Computed values

gas-phase dissociation SiMe(NEt2) → SiMe + NEt2 / CCSD(T)//ωB97X-D3(BJ) (remark: not checked against measurements) / bond dissociation energy (BDE) at 0 K: 4.04 eV
gas-phase dissociation GeMe2(CF3) → GeMe(CF3) + CH3 / PBE0-D3(BJ)//ωB97X-D3(BJ) (remark: not checked against measurements) / bond dissociation energy (BDE) at 0 K: 2.12 eV
gas-phase dissociation Te(NMe2)2 → Te(NMe2) + NMe2 / PBE0-D3(BJ)//ωB97X-D3(BJ) (remark: not checked against measurements) / bond dissociation energy (BDE) at 0 K: 1.64 eV
gas-phase dissociation Hdmpd → (CH3)2CCHC(CH2)2 + H, parent molecule: 2,4-dimethyl-1,3-pentadiene / PBE0-D3(BJ)//ωB97X-D3(BJ) (remark: not checked against measurements) / bond dissociation energy (BDE) at 0 K: 3.60 eV
the gas-phase dissociation AlF(OH) → AlF + OH / r2SCAN-D4//ωB97X-D3(BJ) (remark: not checked against measurements) / bond dissociation energy (BDE) at 0 K: 3.52 eV
gas-phase dissociation BCl2(SMe) → BCl(SMe) + Cl / r2SCAN-D4//ωB97X-D3(BJ) (remark: not checked against measurements) / bond dissociation energy (BDE) at 0 K: 4.90 eV
loss of NH3 from SiF2(NH3) to give SiF2 in the gas phase / B2GP-PLYP-D3(BJ)//ωB97X-D3(BJ) (remark: not checked against measurements) / bond dissociation energy (BDE) at 0 K: 0.64 eV
the gas-phase dissociation Sn(OH)(OiPr) → Sn(OH) + OiPr / ωB97M-V//ωB97X-D3(BJ) (remark: not checked against measurements) / bond dissociation energy (BDE) at 0 K: 3.56 eV
gas-phase dissociation GaEt2 → GaEt + C2H5 / ωB97M-V//ωB97X-D3(BJ) (remark: not checked against measurements) / bond dissociation energy (BDE) at 0 K: 1.19 eV
the gas-phase dissociation Co(acac) → Co + acac, acac: acetylacetonato / CCSD(T)//ωB97X-D3(BJ) (remark: not checked against measurements) / bond dissociation energy (BDE) at 0 K: 4.09 eV
cleavage of the SiBr2I–H bond in gas-phase SiHBr2I / r2SCAN-D4//ωB97X-D3(BJ) (remark: not checked against measurements) / bond dissociation energy (BDE) at 0 K: 3.44 eV
loss of SH from MoCl5(SH) to give MoCl5 in the gas phase / ωB97M-V//ωB97X-D3(BJ) (remark: not checked against measurements; far from the other functionals) / bond dissociation energy (BDE) at 0 K: 0.44 eV
the gas-phase dissociation ZnMe(NCO) → Zn(NCO) + CH3 / CCSD(T)//ωB97X-D3(BJ) (remark: not checked against measurements) / bond dissociation energy (BDE) at 0 K: 3.41 eV
cleavage of the Al(SiH3)–H bond in gas-phase AlH(SiH3) / CCSD(T)//ωB97X-D3(BJ) (remark: not checked against measurements) / bond dissociation energy (BDE) at 0 K: 2.13 eV
the gas-phase dissociation CH3CO → CH2=C=O + H, parent molecule: acetyl radical / r2SCAN-D4//ωB97X-D3(BJ) (remark: not checked against measurements) / bond dissociation energy (BDE) at 0 K: 1.78 eV
gas-phase dissociation Si(nBu)F3 → Si(nBu)F2 + F / r2SCAN-D4//ωB97X-D3(BJ) (remark: not checked against measurements) / bond dissociation energy (BDE) at 0 K: 6.89 eV
gas-phase dissociation MgCl(OtBu) → MgCl + OtBu / B2GP-PLYP-D3(BJ)//ωB97X-D3(BJ) (remark: not checked against measurements) / bond dissociation energy (BDE) at 0 K: 4.16 eV
gas-phase dissociation Zn(NMe2)2 → Zn(NMe2) + NMe2 / ωB97M-V//ωB97X-D3(BJ) (remark: not checked against measurements) / bond dissociation energy (BDE) at 0 K: 2.97 eV
the gas-phase dissociation CHF2CF2CH2F → CH2FCF2 + CHF2, parent molecule: 1,1,2,2,3-pentafluoropropane / B2GP-PLYP-D3(BJ)//ωB97X-D3(BJ) (remark: not checked against measurements) / bond dissociation energy (BDE) at 0 K: 3.83 eV
loss of NH2 from In(NH2)3 to give In(NH2)2 in the gas phase / PBE0-D3(BJ)//ωB97X-D3(BJ) (remark: not checked against measurements) / bond dissociation energy (BDE) at 0 K: 2.89 eV
gas-phase dissociation SiMe3(OAc) → SiMe2(OAc) + CH3 / PBE0-D3(BJ)//ωB97X-D3(BJ) (remark: not checked against measurements) / bond dissociation energy (BDE) at 0 K: 3.81 eV
loss of OCH2CF3 from GaCl2(OCH2CF3) to give GaCl2 in the gas phase / PBE0-D3(BJ)//ωB97X-D3(BJ) (remark: not checked against measurements) / bond dissociation energy (BDE) at 0 K: 3.54 eV
gas-phase dissociation Rh(Me-amd)(cod) → Rh(Me-amd) + cod, Me-amd: N,N'-dimethylacetamidinato, cod: 1,5-cyclooctadiene / B2GP-PLYP-D3(BJ)//ωB97X-D3(BJ) (remark: not checked against measurements; a ground state's spin is unsure; spin-contaminated) / bond dissociation energy (BDE) at 0 K: 4.28 eV
the gas-phase dissociation SiMeF → SiMe + F / B2GP-PLYP-D3(BJ)//ωB97X-D3(BJ) (remark: not checked against measurements) / bond dissociation energy (BDE) at 0 K: 6.26 eV